{"compound": "orthorhombic InMgPd", "space_group": "Pnma", "method": "r2SCAN, from the optical spectrum", "plasma frequency of the conduction electrons [eV]": 5.86}
{"compound": "monoclinic INO2Ti2", "space_group": "P2_1/m", "method": "r2SCAN, from the optical spectrum", "plasma frequency of the conduction electrons [eV]": 3.34}
{"compound": "LiIrO3", "space_group": "R3c", "method": "r2SCAN, from the optical spectrum", "plasma frequency of the conduction electrons [eV]": 2.92}
{"compound": "β-CNb2", "space_group": "P-31m", "method": "r2SCAN, from the optical spectrum", "plasma frequency of the conduction electrons [eV]": 3.20}
{"compound": "C40 VSi2", "space_group": "P6222", "method": "r2SCAN, from the optical spectrum", "plasma frequency of the conduction electrons [eV]": 2.82, "experiment": "plasma energy = 2.7 eV (optical)"}
{"compound": "hexagonal Li2PdPt", "space_group": "P-6m2", "method": "r2SCAN, from the optical spectrum", "plasma frequency of the conduction electrons [eV]": 6.59}
{"compound": "rhombohedral BiIn3Li", "space_group": "R3m", "method": "r2SCAN+rVV10, from the optical spectrum", "plasma frequency of the conduction electrons [eV]": 3.55}
{"compound": "tetragonal BiTeY", "space_group": "P4/nmm", "method": "r2SCAN+rVV10, from the optical spectrum", "plasma frequency of the conduction electrons [eV]": 4.57}
{"compound": "tetragonal KNi5Te2Ti", "space_group": "P4/mmm", "method": "r2SCAN+rVV10, from the optical spectrum", "plasma frequency of the conduction electrons [eV]": 2.85}
{"compound": "trigonal CdLiMg", "space_group": "P3m1", "method": "r2SCAN, from the optical spectrum", "plasma frequency of the conduction electrons [eV]": 6.70}
{"compound": "rhombohedral Li2Pd2Sn", "space_group": "R3m", "method": "r2SCAN, from the optical spectrum", "plasma frequency of the conduction electrons [eV]": 5.66}
{"compound": "CaTe2Br", "space_group": "Cmcm", "system": "wavelength: 633, thickness: 10", "method": "r2SCAN+rVV10, from the optical spectrum", "plasma frequency of the conduction electrons [eV]": 6.49}